Ca2MgO3 in Immm, (001) surface, 19.5 Å film | PBEsol | electron affinity 1.2 eV